First-principles data

According to DFT-r2SCAN, Y3MgAl2 (P-3m1) has a partial DOS of Y 4d states at EF per eV and Y atom of 0.73 and a partial DOS of Al 3p states at EF per eV and Al atom of 0.18.
At the DFT-r2SCAN level, Zr5Ge2Te (I4/mcm) shows a partial DOS of Zr 4d states at EF per eV and Zr atom of 0.78, a partial DOS of Ge 4s states at EF per eV and Ge atom of 0.009, a partial DOS of Ge 4p states at EF per eV and Ge atom of 0.12, a partial DOS of Te 5s states at EF per eV and Te atom of 0.012 and a partial DOS of Te 5p states at EF per eV and Te atom of 0.047.
At the DFT-r2SCAN level, La3Pd8Au (R3m) shows a partial DOS of La 5d states at EF per eV and La atom of 0.39, a partial DOS of La 4f states at EF per eV and La atom of 0.035, a partial DOS of Pd 4d states at EF per eV and Pd atom of 0.13 and a partial DOS of Au 5d states at EF per eV and Au atom of 0.025.
According to DFT-r2SCAN, Ga2Mg6La (P4/mmm) has a partial DOS of La 5d states at EF per eV and La atom of 0.90, a partial DOS of La 4f states at EF per eV and La atom of 0.079, a partial DOS of Ga 4s states at EF per eV and Ga atom of 0.050 and a partial DOS of Ga 4p states at EF per eV and Ga atom of 0.34.
According to DFT-r2SCAN, Ca2PdSi3 (Fmmm) has a partial DOS of Ca 3d states at EF per eV and Ca atom of 0.25, a partial DOS of Pd 4d states at EF per eV and Pd atom of 0.19 and a partial DOS of Si 3p states at EF per eV and Si atom of 0.37.
At the r2SCAN+rVV10 level, TeSe (Pmmn) shows a partial DOS of Te 5s states at EF per eV and Te atom of 0.011, a partial DOS of Te 5p states at EF per eV and Te atom of 0.17 and a partial DOS of Se 4p states at EF per eV and Se atom of 0.10.
According to DFT-r2SCAN, Bi2Pd3S2 (I213) has a partial DOS of Pd 4d states at EF per eV and Pd atom of 0.11, a partial DOS of Bi 6s states at EF per eV and Bi atom of 0.019, a partial DOS of Bi 6p states at EF per eV and Bi atom of 0.36 and a partial DOS of S 3p states at EF per eV and S atom of 0.15.
At the DFT-r2SCAN level, TaHf5Si4 (P4/m) shows a partial DOS of Hf 5d states at EF per eV and Hf atom of 0.71, a partial DOS of Ta 5d states at EF per eV and Ta atom of 0.80 and a partial DOS of Si 3p states at EF per eV and Si atom of 0.087.
According to DFT-r2SCAN, Al4Au3PdCa2 (P-4m2) has a partial DOS of Ca 3d states at EF per eV and Ca atom of 0.50, a partial DOS of Pd 4d states at EF per eV and Pd atom of 0.21, a partial DOS of Au 5d states at EF per eV and Au atom of 0.098 and a partial DOS of Al 3p states at EF per eV and Al atom of 0.55.
At the DFT-r2SCAN level, LaAl5 (P6/mmm) shows a partial DOS of La 5d states at EF per eV and La atom of 0.80, a partial DOS of La 4f states at EF per eV and La atom of 0.15 and a partial DOS of Al 3p states at EF per eV and Al atom of 0.28.
At the DFT-r2SCAN level, BaPt4Al6 (P-6m2) shows a partial DOS of Ba 5d states at EF per eV and Ba atom of 0.35, a partial DOS of Pt 5d states at EF per eV and Pt atom of 0.18 and a partial DOS of Al 3p states at EF per eV and Al atom of 0.31.
According to r2SCAN+rVV10, α-platinum dibismuthide has a partial DOS of Pt 5d states at EF per eV and Pt atom of 0.13, a partial DOS of Bi 6s states at EF per eV and Bi atom of 0.032 and a partial DOS of Bi 6p states at EF per eV and Bi atom of 0.22.
According to DFT-r2SCAN, Sr2Rh3 (Cmce) has a partial DOS of Sr 4d states at EF per eV and Sr atom of 0.15 and a partial DOS of Rh 4d states at EF per eV and Rh atom of 0.88.
At the DFT-r2SCAN level, GaAuY4O (Cmcm) shows a partial DOS of Y 4d states at EF per eV and Y atom of 0.15, a partial DOS of Au 5d states at EF per eV and Au atom of 0.013, a partial DOS of Ga 4s states at EF per eV and Ga atom of 0.002, a partial DOS of Ga 4p states at EF per eV and Ga atom of 0.090 and a partial DOS of O 2p states at EF per eV and O atom of 0.006.
At the DFT-r2SCAN level, AgPd2Ca2 (C2/c) shows a partial DOS of Ca 3d states at EF per eV and Ca atom of 0.22, a partial DOS of Pd 4d states at EF per eV and Pd atom of 0.095 and a partial DOS of Ag 4d states at EF per eV and Ag atom of 0.034.
According to DFT-r2SCAN, ScTiSn (P4/nmm) has a partial DOS of Sc 3d states at EF per eV and Sc atom of 1.14, a partial DOS of Ti 3d states at EF per eV and Ti atom of 0.54, a partial DOS of Sn 5s states at EF per eV and Sn atom of 0.002 and a partial DOS of Sn 5p states at EF per eV and Sn atom of 0.086.
At the DFT-r2SCAN level, Al5Zn2La (Immm) shows a partial DOS of La 5d states at EF per eV and La atom of 0.87, a partial DOS of La 4f states at EF per eV and La atom of 0.21, a partial DOS of Zn 3d states at EF per eV and Zn atom of 0.023 and a partial DOS of Al 3p states at EF per eV and Al atom of 0.25.
According to DFT-r2SCAN, Ni3Ca2Ge5 (Ibam) has a partial DOS of Ca 3d states at EF per eV and Ca atom of 0.24, a partial DOS of Ni 3d states at EF per eV and Ni atom of 0.35, a partial DOS of Ge 4s states at EF per eV and Ge atom of 0.044 and a partial DOS of Ge 4p states at EF per eV and Ge atom of 0.28.
At the DFT-r2SCAN level, NbSn5 (Pmma) shows a partial DOS of Nb 4d states at EF per eV and Nb atom of 0.95, a partial DOS of Sn 5s states at EF per eV and Sn atom of 0.059 and a partial DOS of Sn 5p states at EF per eV and Sn atom of 0.27.
At the DFT-r2SCAN level, RuVNb2 (P4/mmm) shows a partial DOS of Nb 4d states at EF per eV and Nb atom of 0.34, a partial DOS of V 3d states at EF per eV and V atom of 0.90 and a partial DOS of Ru 4d states at EF per eV and Ru atom of 0.39.
At the DFT-r2SCAN level, Zn2RuY3 (Cmmm) shows a partial DOS of Y 4d states at EF per eV and Y atom of 0.71, a partial DOS of Ru 4d states at EF per eV and Ru atom of 0.42 and a partial DOS of Zn 3d states at EF per eV and Zn atom of 0.014.
At the DFT-r2SCAN level, ZnAuZr2 (P4/mmm) shows a partial DOS of Zr 4d states at EF per eV and Zr atom of 1.40, a partial DOS of Au 5d states at EF per eV and Au atom of 0.15 and a partial DOS of Zn 3d states at EF per eV and Zn atom of 0.025.
According to DFT-r2SCAN, Pd3Ca3Ge (Cmcm) has a partial DOS of Ca 3d states at EF per eV and Ca atom of 0.41, a partial DOS of Pd 4d states at EF per eV and Pd atom of 0.26, a partial DOS of Ge 4s states at EF per eV and Ge atom of 0.077 and a partial DOS of Ge 4p states at EF per eV and Ge atom of 0.78.
According to r2SCAN+rVV10, PdGe2Te4 (R-3m) has a partial DOS of Pd 4d states at EF per eV and Pd atom of 0.56, a partial DOS of Ge 4s states at EF per eV and Ge atom of 0.080, a partial DOS of Ge 4p states at EF per eV and Ge atom of 0.15, a partial DOS of Te 5s states at EF per eV and Te atom of 0.043 and a partial DOS of Te 5p states at EF per eV and Te atom of 0.44.